Computed values

Task: estimate the HSEsol result for NbW2S3Se3 (space group No. 8).
Answer: computed band gap 0.00 eV

Q: What does r²SCAN+rVV10 give for the (010) surface of Ni2Zr3Ge4 (space group No. 12) (8.0 Å thick film)?
A: The density of states within about 0.2 eV of the Fermi level is 0.465 states/eV per atom.

Q: What does DFT-HSE06 give for the (101) surface of Ti5GaSb2 (space group No. 140) (9.2 Å thick film) (remark: doubtful: it includes the strain energy of another functional's geometry)?
A: The surface energy is 1.67 J/m2.

Q: What does DFT (LDA) give for IrRh2CoAl4 (space group R-3m) (remark: doubtful: it includes the strain energy of another functional's geometry)?
A: The formation energy is -0.94 eV/atom.

Task: estimate the DFT-r2SCAN result for the (010) surface of LaCoAl (space group P21/c) (8.8 Å film).
Answer: density of states within about 0.2 eV of the Fermi level 0.653 states/eV per atom

Task: estimate the DFT-PBEsol result for TiMo2Al (space group F-43m).
Answer: density of states within about 0.2 eV of the Fermi level 1.068 states/eV per atom, mean Fermi velocity 2.481 10⁵ m/s, shear modulus (Hill average) 46.84 GPa, Young's modulus (Hill average) 130.2 GPa, elastic constant C11 217.3 GPa and elastic constant C12 184.9 GPa

Task: estimate the DFT-HSE06 result for PbSnTe2 (space group No. 160).
Answer: computed smallest direct gap 1.372 eV

Q: What does DFT (LDA) give for a neutral La vacancy in LaAgZn2 (space group Fm-3m) (32-atom cell, from the pure elements) (remark: doubtful: it includes the strain energy of another functional's geometry)?
A: The formation energy is 1.50 eV.

Task: estimate the DFT-HSE06 result for the (100) surface of MgNiSi (space group No. 129) (7.7 Å thick film).
Answer: density of states within about 0.2 eV of the Fermi level 0.301 states/eV per atom

Task: estimate the DFT-r2SCAN result for RuPb2 (space group No. 140).
Answer: formation energy 0.22 eV/atom

Q: What does DFT-HSE06 give for the (010) surface of Cs2NH5 (space group No. 8) (8.8 Å thick film)?
A: The computed smallest direct gap is 3.294 eV.

Q: What does MACE-MPA-0 (machine-learned potential) give for FeNi5 (space group Cmmm)?
A: The lowest optical phonon at the zone centre (negative if imaginary) is 162.5 cm⁻¹.

Q: What does DFT-r2SCAN give for the (001) surface of TiPd2 (space group No. 139) (12.9 Å thick film)?
A: The density of states within about 0.2 eV of the Fermi level is 0.846 states/eV per atom.

Q: What does DFT-HSE06 give for the (100) surface of Pd3InSn (space group No. 12) (14.6 Å thick film)?
A: The work function is 4.25 eV.

Task: estimate the DFT-HSE06 result for Cu2InAlS2Se2 (space group C2).
Answer: volume 21.7 Å³/atom

Q: What does DFT-PBEsol give for ordered MgIn4.5Ga0.5 (space group No. 123)?
A: The formation energy is -0.03 eV/atom.

Q: What does OFR2 give for a neutral Sn interstitial in Ba2ZrSnO6 (space group P4/mmm) (30-atom cell, from the pure elements) (remark: doubtful: it includes the strain energy of another functional's geometry)?
A: The formation energy is 8.35 eV.

Q: What does DFT-HSE06 give for FeCoNi (space group Pnma)?
A: The computed band gap is 0.00 eV.

Q: What does DFT-HSE06 give for a neutral Sb vacancy (site 2 of 3) in Ba2Sn2Sb3 (space group P-1) (28-atom cell, from the pure elements) (remark: doubtful: it includes the strain energy of another functional's geometry)?
A: The formation energy is 0.30 eV.

Task: estimate the r²SCAN+SOC result for the (110) surface of TaWSi4 (space group No. 123) (6.8 Å thick film).
Answer: surface energy 2.38 J/m2

Q: What does r²SCAN+rVV10 give for CoPdSb2 (space group No. 164)?
A: The volume is 18.2 Å³/atom.

Q: What does PBEsol+DMFT give for a (001)-oriented film of Hf2CoNi6 (thickness ≈ 12 Å, indices referred to the ordered cell, Pt substituted for the outermost Ni)?
A: The largest lasting moment of a d shell in the paramagnet is 0.541 μB, the largest instantaneous moment of a d shell is 1.492 μB and the mass enhancement of the quasiparticles is 1.558.

Q: What does RPA@r²SCAN give for ordered WSi1.5Ge0.5 (space group No. 38) (remark: doubtful: the cell and its end members may not have kept one structure)?
A: The energy of mixing from WSi2 and WGe2 in the Cmcm structure is 18.16 meV/atom.

Q: What does DFT-HSE06 give for the (110) surface of MnPdGa2 (space group No. 123) (5.9 Å thick film)?
A: The density of states within about 0.2 eV of the Fermi level is 0.340 states/eV per atom, the spin polarisation near the Fermi level is -21.68 % and the largest spin moment on one atom is 4.113 μB.

Q: What does HISS+SOC give for a (11-20)-oriented film of MgCN2 (thickness ≈ 8 Å)?
A: The ionization energy is 6.46 eV.

Task: estimate the r²SCAN+rVV10 result for SnGeS3 (space group P21/c).
Answer: formation energy -0.51 eV/atom

Task: estimate the MACE-MPA-0 (machine-learned potential) result for a neutral interstitial Li atom in Ge11Si (space group No. 157) (72-atom cell, Ge-rich growth conditions).
Answer: formation energy -0.10 eV

Task: estimate the DFT-r2SCAN result for Zr3ZnO (space group No. 63).
Answer: bulk modulus 143 GPa

Task: estimate the DFT-PBEsol result for the (110) surface of Co4Pt5Zn (space group P4/mmm) (3.8 Å film).
Answer: work function 5.21 eV

Task: estimate the DFT-PBEsol result for the (001) surface of CaTl2Br4 (space group No. 12) (15.8 Å thick film).
Answer: electron affinity 2.76 eV

Q: What does PET-OMat-S (machine-learned potential) give for ordered Ta0.625Nb0.375N (space group No. 38)?
A: The bulk modulus is 341 GPa.

Q: What does r²SCAN+SOC give for the (001) surface of Ti2Ta2C3 (space group No. 12) (15.5 Å thick film)?
A: The density of states within about 0.2 eV of the Fermi level is 0.448 states/eV per atom.